DFT results

| Crystal | Space group | Case | Method | Remark | Result | measured |
|---|---|---|---|---|---|---|
| BiNO₄ | Aem2 | - | HSE06+D3 | - | calculated band-gap energy 4.3 eV | - |
| (010)-oriented CsInBr₃ surface | P-1 | 22.5 Å slab | MS1 | doubtful: it includes the strain energy of another functional's geometry | surface energy 0.1 J m⁻² | - |
| A15 Ta3Au | Pm-3n | Zn substituting for Au, 1 in 8 | DFT (PBEsol) | - | ΔE_sub 0.3 eV | - |
| ZnPS3 | - | neutral S vacancy (site 2 of 3) in a sheet, 30-atom cell, from the pure elements | MACE-MPA-0+D3(BJ) (machine-learned potential) | - | E_form 1.5 eV | - |
| americium phosphide (AmP) | Fm-3m | (001) surface plane, 11.3 Å slab | DFT (PBEsol) | - | mean nearest-neighbour distance 2.789 Å; extent of the slab's atomic coordinates along the surface normal 8.392 Å; shortest interatomic distance d_min 2.785 Å | - |
| orthorhombic MgSiN2 | Pna21 | Pd substituting for Si, 1 in 8 | DFT-LDA | - | total spin moment ms of the cell 2 μ_B; maximum spin magnetic moment on a single atom 0.749 μ_B | - |
| (10-11)-oriented La₂AuAl₆Ge₄ surface | R-3m | 11.0 Å slab | r2SCAN+SOC | doubtful | DOS within ~0.2 eV of EF 0.335 states/eV per atom | - |
| D03 triiron silicide | - | Ir dopant on a Si site, substituted fraction x = 1/8 | DFT (r2SCAN) | - | ΔE_sub 0.7 eV | - |
| SrPdAuSn₂ | Cmme | Sb dopant on a Sn site (4-fold site), substituted fraction x = 1/12 | r2SCAN+D3(BJ)-ATM+SOC | - | DOS within ~0.4 eV of EF 0.406 states/eV per atom | - |
| Au₄Al₃ | I4/mmm | neutral H interstitial, cell size N_atoms = 35 | r2SCAN+SOC | - | DOS within ~0.4 eV of EF 0.177 states/eV per atom | - |
| Ta | Im-3m | Mg substituting for Ta, 1 in 32 | DFT (r2SCAN) | - | unit cell dimension a 3.310 Å; average distance from the impurity site to the 8 nearest atoms 2.900 Å; lattice volume change on a per-atom basis 0.099 % | - |
| ordered Pt₃Si₀.₂₅Ge₀.₇₅ | P-42m | - | DFT (r2SCAN) | doubtful: the cell and its end members may not have kept one structure | enthalpy of mixing ΔH_mix from the I4/mcm end members Pt₃Ge and Pt₃Si 2.409 meV/atom | - |
| (010)-oriented Ta₃W₂Mo₂ surface | P-1 | 17.9 Å slab | DFT (r2SCAN) | doubtful: a label or description may not fit the structure that was computed | E_vac − EF 4.4 eV | - |
| (100)-oriented CaYSe₂F surface | P4/nmm | 4.0 Å slab | BEEF-vdW | - | EA 3.7 eV | - |
| Ag₂CuAl | P4mm | - | PET-MAD-S 1.6 (machine-learned potential) | doubtful: it relaxed to a cell whose proportions differ from the given one's by over 8% | lowest zone-center optical phonon frequency (negative if imaginary) 95.03 cm^-1 | - |
| Sc₂Sn₃Bi | I4₁/amd | - | hybrid DFT (HSE06) | - | DOS within ~0.4 eV of EF 0.389 states/eV per atom | - |
| TiPdZnAl | F-43m | neutral missing Al atom, 32-atom supercell, elemental reference states | SCAN+rVV10 | doubtful: it includes the strain energy of another functional's geometry | E_form 1.7 eV | - |
| (001)-oriented α-rubidium telluride surface | Pnma | 10.9 Å slab | DFT (PBEsol) | - | ionisation energy 3.2 eV | Rb2Te (phase not stated): ionisation energy 3.7 eV (photoemission threshold) |
| LiBS2 | I-42d | - | PBEsol+SOC | doubtful: it includes the strain energy of another functional's geometry | formation energy from the elements -0.8 eV per atom | - |
| (010)-oriented Nb₂NiAs surface | P2₁/m | 5.4 Å slab | DFT (r2SCAN) | - | E_vac − EF 3.9 eV | - |
| CoPt8 | I4/mmm | (100) surface, 16.5 Å film | vdW-DF2 | - | E_vac − EF 5.6 eV | - |
| (010)-oriented BaZnIn surface | C2/m | 10.0 Å slab | DFT-LDA | - | DOS within ~0.2 eV of EF 0.656 states/eV per atom | - |
| HfZrS2Se2 | Cm | - | HSE06+D3 | - | calculated direct gap Eg,dir 1.438 eV | - |
| (100)-oriented TaCo₃ surface | I4/mmm | 5.4 Å slab | DFT (r2SCAN) | - | E_vac − EF 4.4 eV | - |